First-principles data

silicon moving by the Si(0)-Si(3+)-O route at the boundary of SiO2 with (001)-oriented silicon (entry 1 of model A, Si-Si length 2.39 Å, Si-O-Si angle 118 deg) by hybrid DFT (HSE06) => formation energy relative to the atom in crystalline Si 3.57 eV, energy change in the hop 0.827 eV
Σ5(210) Cu grain boundary with O at interstitial sites 1 and 3 by PET-MAD (a learned potential) => segregation energy per defect -0.534 eV, boundary energy -0.227 J/m², excess volume 1.50 Å
antimony impurity occupying silicon site 1 in plane 1, surrounded by 4 Si, at an amorphous Pt0.50Si0.50 contact on silicon (sample 1) by DFT (r2SCAN) => volume added by the dopant 7.87 Å³, energy left once the dopant is taken out 0.00060 eV, volume change left once the dopant is taken out, in size 0.23 Å³
selenium impurity occupying silicon site 1 in plane 1, surrounded by 4 Si, at an amorphous Pt0.50Si0.50 contact on silicon (sample 1) by a tunnelling model on HSE06 (VASP, unrelaxed) => log10 of the contact resistivity in Ω cm² -9.25
Σ5(210) grain boundary in Ir with O in hole 2 and F for its roomy atom and B for its tight atom, in a 2-fold cell by LDA (Quantum ESPRESSO, on a learned potential's structure) => segregation energy per defect -0.932 eV, boundary energy 0.528 J/m²
Σ17(530) grain boundary in Cu with C in hole 3 and its roomy atom taken out and S for its tight atom by PET-MAD (a learned potential) => segregation energy per defect -0.749 eV, boundary energy 0.45 J/m², excess volume 0.870 Å
amorphous Ti0.50Si0.50 contact on Si (wide sample 8) with S in place of the Si atom at site 1 in the film (adjacent to 4 Ti and 3 Si) by PET-MAD (a learned potential, unrelaxed) => segregation energy from the bulk -1.13 eV
(20-21) grain boundary of ruthenium whose interstitial holes 1 and 2 are both filled by S by PET-MAD (a learned potential) => segregation energy per defect -0.654 eV, boundary energy -0.0512 J/m², excess volume 1.15 Å